Computed values

Crystal	Symmetry	Case	Theory	Remark	Result
BaGa<sub>4</sub>	I4/mmm	r²SCAN geometry	r2SCAN + Boltzmann transport with a constant mean free path	not checked against measurements	transverse orbital magnetoresistance Δρ/ρ (averaged over three axes, with field times mean free path at 100 T nm) 4.9 %; transverse orbital magnetoresistance Δρ/ρ (averaged over three axes, with field times mean free path at 1000 T nm) 73 %; longitudinal orbital magnetoresistance Δρ/ρ (averaged over three axes, with field times mean free path at 100 T nm) 2.9 %; longitudinal orbital magnetoresistance Δρ/ρ (averaged over three axes, with field times mean free path at 1000 T nm) 30 %
an isolated pair of neutral Ti and Rb atoms	-	lowest electronic state found	scalar-relativistic r2SCAN	-	highest occupied orbital energy (0.6 Å apart) -3.40 eV; highest occupied orbital energy (0.7 Å apart) -4.07 eV; highest occupied orbital energy (0.8 Å apart) -4.08 eV; highest occupied orbital energy (0.9 Å apart) -4.59 eV; highest occupied orbital energy (1 Å apart) -4.21 eV; highest occupied orbital energy (1.1 Å apart) -4.39 eV
an adlayer of atomic Zn on Ni(111)	-	0.85 nm² cell	rev-vdW-DF2	not checked against measurements	mean adsorption energy per adsorbate (negative if bound) (1.2 per nm²) -1.52 eV; mean adsorption energy per adsorbate (negative if bound) (11.8 per nm²) -1.66 eV; mean adsorption energy per adsorbate (negative if bound) (14.2 per nm²) -1.67 eV; mean adsorption energy per adsorbate (negative if bound) (16.5 per nm²) -1.63 eV; mean adsorption energy per adsorbate (negative if bound) (18.9 per nm²) -1.61 eV
CH4 adsorbed on Mo/N-terminated β-Mo2N(001)	-	-	r2SCAN+rVV10//rev-vdW-DF2	the same calculation in rev-vdW-DF2 missed its lab check	adsorption energy (negative if bound) -0.29 eV
amorphous In-Ga-Zn-O (In:Ga:Zn = 4:2:3)	-	O atom (bonded to 3 In and 1 Ga; 3.02 Å from the defect) at interstitial H (charge -1; as H on metal; nearest metals In at 1.8 Å, In at 2.0 Å, Ga at 2.1 Å, In at 2.6 Å and In at 3.5 Å)	HSE06 on r2SCAN geometries	such values missed their lab check; a learned potential made the glass; usually not the lowest form at this charge	quadrupole coupling C_Q of ¹⁷O -2.70 MHz
the gas-phase reaction MoO3 → MoO2 + O	-	-	a collision-limit estimate on ωB97M-V//PBE0-D3(BJ) with Lindemann falloff	not checked against measurements	log10 of an upper bound on the rate constant in s⁻¹ (300 °C, in 100 Pa of N2) -36.9
combined attack of HF and H<sub>3</sub>O⁺ in aqueous solution that cleaves the Si–N bond at a Si(NH<sub>2</sub>)-NH vertex of the Si<sub>4</sub>(NH)<sub>6</sub> cage (silicon nitride cluster model, H on the other vertices)	-	direct mechanism with no adduct intermediate, 3 additional explicit waters, preformed etchant complex at 1 mol/L	PBE0-D3(BJ)/SMD//B3LYP-D4	this method missed its lab check	Gibbs energy of the reactant complex relative to the separated reactants (25 °C) -37.6 kJ/mol; Gibbs energy of the transition state relative to the separated reactants (Si-F forms, Si-N breaks and 2 H transfers, 25 °C) -17.5 kJ/mol; Gibbs energy of the product complex relative to the separated reactants (25 °C) -176.8 kJ/mol
wurtzite-structure GaN with 16.7% of its cation sites occupied by In	-	(0001) thin film under +2% biaxial strain, one quasirandom Ga<sub>40</sub>In<sub>8</sub>N<sub>48</sub> supercell	DFT-r2SCAN	the same calculation in r2SCAN+rVV10 missed its lab check	optical permittivity perpendicular to c 5.93; optical permittivity along c 5.95
thermal ALD of ruthenium films on Ru(0001) from the trimethylenemethane complex Ru(tmm)(CO)₃ with (CH₃)₂NNH₂ as the second reactant	-	doses: 10 Pa for 2 s then 100 Pa for 10 s, with 5 s purges, tmm: trimethylenemethane	a mean-field microkinetic model on RPBE//rev-vdW-DF2 (worse than guessing on published processes)	this model missed its lab check; the model has no sink for the precursor's carbon, so any that stays limits growth; no growth of Ru, with solid C favoured; that may be false, as this functional puts deposition too far uphill	net Ru growth per cycle (100 °C) 0.00 atoms/nm²; net Ru growth per cycle (200 °C) 0.00 atoms/nm²; net Ru growth per cycle (300 °C) 0.00 atoms/nm²
amorphous In-Ga mixed oxide with a molar In-to-Ga ratio of 1:1	-	In atom (with a share of the trapped electrons; neighbours O at 2.07, 2.21, 2.31 and 2.58 Å; nearest metal Ga at 2.70 Å; 2.06 Å from the defect) at an O vacancy holding one H (charge -1; as H on metal; the missing O was bonded to 4 In; nearest metals In at 2.1 Å, In at 2.3 Å, In at 2.3 Å, In at 2.6 Å and Ga at 3.1 Å)	HSE06 ΔSCF on r2SCAN geometries	not checked against measurements; a learned potential made the glass; it may ionize in a larger cell; metals trap two of the electrons, and in HSE06 such forms are almost never as stable as charge +1; without the cell's charged background, about 0.2 eV higher per unit of positive charge	core-level In 3d binding-energy shift (relative to its element's mean in the defect-free film) -1.16 eV
amorphous indium gallium zinc oxide (In:Ga:Zn = 1:1:2 in atomic ratio) with interstitial fluorine	-	fluoride site at q = -1, bond lengths F–Ga 1.95 Å, F–In 2.38 and 2.39 Å, Fermi level at the CBM, relative to ½F<sub>2</sub>	DD-PBE0	a learned potential made the glass; not checked against measurements; one site in one model	formation energy (charge -1) -3.59 eV
amorphous InGaZnO4	-	Zn atom (bonded to 4 O; 3.62 Å from the defect) at an O vacancy (charge +2; the missing O was bonded to 2 Ga and 1 Zn; nearest metals Ga at 1.6 Å, Zn at 1.9 Å, Zn at 2.5 Å, Ga at 2.8 Å and Zn at 3.1 Å)	HSE06 on r2SCAN geometries	such values missed their lab check; a learned potential made the glass; includes a lasting rearrangement of the glass	quadrupole coupling C_Q of ⁶⁷Zn -16.9 MHz
(Zn, Hf)-codoped w-GaN with Zn on 16.7% and Hf on 16.7% of cation sites	-	(0001)-oriented film at -2% biaxial strain, single Ga<sub>32</sub>Zn<sub>8</sub>Hf<sub>8</sub>N<sub>48</sub> special quasirandom structure, monodomain	DFT-PBEsol	the same calculation in r2SCAN+rVV10 missed its lab check	piezoelectric constant d33,f of a clamped film (along its normal) 2.95 pm/V
titanium monosilicide	Pnma	missing Si atom	RPBE + transition-state theory with r2SCAN vibrations	the same calculation in r2SCAN missed its lab check on diffusion in compounds	log10 of the defect's own diffusion coefficient in cm²/s at 300 °C (along b) -8.5
gaseous SiClF3	-	10 Pa in N<sub>2</sub> diluent (100 Pa)	unimolecular rate theory on ωB97M-V//PBE0-D3(BJ)	this method missed its lab check on main-group rates	log10 of an upper bound on the total one-step unimolecular decomposition rate in s⁻¹ (100 °C) -52.6; log10 of an upper bound on the total one-step unimolecular decomposition rate in s⁻¹ (200 °C) -38.1; log10 of an upper bound on the total one-step unimolecular decomposition rate in s⁻¹ (300 °C) -28.8; log10 of an upper bound on the total one-step unimolecular decomposition rate in s⁻¹ (400 °C) -22.4
clean Mo(110) surface	-	reaction [C2H3N3]* + Mo(CO)6 → [C2H3N3]Mo(CO)5* + CO at a full inhibitor layer of 1,2,4-triazole (bound by triazole → C2H3N3*; 2.6 per nm²), 10 Pa gas pressure, 1.54 nm² cell	transition-state theory on optB88-vdW//r2SCAN+rVV10	not checked against measurements; from a constrained structure, not a true saddle; with estimated vibrations	log10 of the rate constant of the reaction from the adsorbed state in s⁻¹ (250 °C) 0.5
bixbyite indium(III) oxide	Ia-3	As replacing In, 1 × 10²⁰ cm⁻³ defects in the +2 charge state on S<sub>6</sub> indium sites, excluding phonon scattering by free carriers	HSE06 (partly with r2SCAN force constants) + T-matrix and Boltzmann transport	the same calculation in r2SCAN missed its lab check on dopants that give free carriers; the defect's scattering is probably a little low	lattice thermal conductivity at 300 K (with only the defect's force-constant change) 11.9 W/(m K)
gallium nitride	-	Ni replacing Ga, charge -1, spin 1, about C1 symmetry, nucleus: Ga with 4 N at 1.90 to 1.96 Å, 3.21 Å from the atom with the most spin	PBEsol on HSE06 geometries	-	quadrupole coupling eQVzz/h of ⁶⁹Ga -13.2 MHz; net spin on the atom (in its Voronoi cell) -0.001 electrons
HfCp2Cl2 adsorbed on Co(0001), with a full layer of H in fcc hollows	-	undissociated, 1.19 molecules/nm²	vdW-DF2	not checked against measurements	adsorption energy (negative if bound) -0.64 eV
PdI(g) + e⁻ → Pd(g) + I⁻(g)	-	-	PBE0-D3(BJ)//ωB97X-D3(BJ)	not checked against measurements; includes a large, rough spin-orbit shift	thermochemical threshold energy at 0 K -0.77 eV
amorphous HfO<sub>2</sub> surface bearing 6.7 OH groups per nm²	-	reaction O-[C3H9Si]* + MoO2Cl2 → O-MoOCl2(O[C3H9Si])* at a full inhibitor layer of (dimethylamino)trimethylsilane (bound by SiMe3(NMe2) + H* → SiC3H9* + C2H7N; 2.5 per nm²), less one molecule per cell,, supercell area of 1.19 nm²	optB88-vdW//r2SCAN+rVV10	not checked against measurements; one patch of a glass that a learned potential made	transition-state energy (relative to the separated reactants) 0.53 eV; activation barrier (from the adsorbed state) 2.00 eV; reaction energy (from the separated reactants to the adsorbed products) -1.43 eV
hafnium silicate	I4<sub>1</sub>/amd	B replacing Si, charge +1, spin 1, about C2v symmetry, nucleus: O with 1 Si at 1.63 Å and 2 Hf at 2.07 to 2.39 Å, 2.82 Å from the atom with the most spin, mean of 2 alike	r2SCAN on HSE06 geometries	a lower, rearranged state exists	net spin on the atom (in its Voronoi cell) 0.050 electrons
free-standing (0001) film of 4 cation layers cut from hexagonal (P-3m1) La2O3	-	Miller indices referred to a 3.9 × 3.9 × 6.1 Å cell, 2×2 surface cell, 3 H<sub>2</sub>O adsorbed per 53 Å² cell on each surface	PBEsol on r2SCAN+rVV10 geometries	not checked against measurements; the film left that phase as it relaxed, and what it became depends on the search; the phase may yet survive in DFT	excess energy per surface area (mean of both faces, relative to the crystal and free H2O at 0 K) -0.413 J/m²; energy relative to the bulk hexagonal (P-3m1) phase and free H2O at 0 K -172.2 meV per cation
initially bare bixbyite Y2O3(111), after adsorbing 4.6 HCl per nm²	-	1.94 nm² cell	rev-vdW-DF2//r2SCAN+rVV10	a rebuilt layer, which a real surface needn't reach	shift of the vacuum level from the unmodified surface (against the potential deep in the slab) 0.66 eV
AlH(CH<sub>3</sub>)<sub>2</sub>Br(ads) → AlH(CH<sub>3</sub>)Br(ads) + CH<sub>3</sub>(ads) on γ-TiAl(110) with Al termination	-	-	rev-vdW-DF2	further bonds break past the saddle	Al-C distance in the transition state (breaking bond) 2.61 Å; magnitude of the transition state's imaginary frequency (rigid slab) 115 cm-1; net Bader charge on the adsorbate in the transition state -1.71 e; zero-point correction to the forward barrier 0.03 eV
baddeleyite (zirconium dioxide)	-	Sn replacing Zr, charge +1, spin 1/2, about C1 symmetry, nucleus: O with 2 Zr at 2.07 to 2.10 Å and 1 Sn at 2.11 Å, 2.71 Å from the atom with the most spin	r2SCAN on HSE06 geometries	-	quadrupole coupling eQVzz/h of ¹⁷O -1.34 MHz; net spin on the atom (in its Voronoi cell) 0.063 electrons
Cu substituting for Sc at the Σ11 (113)[1-10] symmetric tilt grain boundary in L12 Al3Sc	-	one solute atom per 1.11 nm²	RPBE	not checked against measurements	Rice-Wang change in the work of separation per solute atom (negative if embrittling) (solute at its most stable site on either fracture surface) -0.17 eV
gas-phase ion-pair formation e⁻ + CF3CF=CH2 → CF3CFCH⁺ (rearranged) + H⁻ + e⁻	-	parent molecule: 2,3,3,3-tetrafluoropropene	ωB97M-V//ωB97X-D3(BJ)	not checked against measurements	thermochemical threshold energy at 0 K 11.89 eV
gaseous La(iPrCp)	-	name: (isopropylcyclopentadienyl)lanthanum	binary-encounter-Bethe (BEB) theory on Hartree-Fock orbitals with an ωB97M-V threshold	not checked against measurements; its ionization threshold is unsure; Hartree-Fock's electronic state may differ from DFT's; a ground state's spin is unsure; spin-contaminated	electron-impact ionization rate coefficient (Maxwellian electrons, kT = 2 eV) 8.8e-15 m³/s; electron-impact ionization rate coefficient (Maxwellian electrons, kT = 3 eV) 2.8e-14 m³/s; electron-impact ionization rate coefficient (Maxwellian electrons, kT = 5 eV) 8.6e-14 m³/s; electron-impact ionization rate coefficient (Maxwellian electrons, kT = 10 eV) 2.6e-13 m³/s
bare RuAl(110)	-	C atom (bonded to 2 H, N and C; C-N 1.46 Å, C-C 1.52 Å) of intact adsorbed SiH3(NEt2), coverage 1.00 per nm²	PBEsol ΔSCF on r2SCAN+rVV10 geometries	its lab check passed, but had no case like this; at best metastable, as a reacted form is lower	core-level C 1s binding energy (from the Fermi level, calibrated to one measured line) 285.58 eV
SiO2 on 4H-SiC(11-20)	-	O atom (bonded to 2 Si at 1.65 to 1.68 Å with an angle of 121°; 4.9 Å from the defect's centre; 0.7 Å into the amorphous SiO2 from the interface) at an O vacancy (charge 0; 0.6 Å into the amorphous SiO2 from the interface) in a stack	HSE06 ΔSCF	atoms' shifts narrowly missed their lab check; one small model of the interface	core-level O 1s binding-energy shift (relative to the mean line inside the amorphous SiO2 without the defect) -0.49 eV
amorphous In-Ga-Zn oxide (In:Ga:Zn = 5:1:3)	-	Zn atom (with a share of the trapped electrons; neighbours O at 1.97, 1.97 and 2.03 Å; nearest metal In at 2.56 Å; 4.59 Å from the defect) at interstitial H (charge -1; as a hydroxyl; nearest metals Zn at 2.7 Å, In at 2.8 Å, In at 2.8 Å, In at 2.8 Å and Zn at 2.9 Å)	DFT-r2SCAN	such values missed their lab check; a learned potential made the glass; it may ionize in a larger cell; metals trap two of the electrons, and in HSE06 such forms are almost never as stable as charge +1; includes a lasting rearrangement of the glass	quadrupole coupling C_Q of ⁶⁷Zn 17.7 MHz; field-gradient asymmetry η 0.12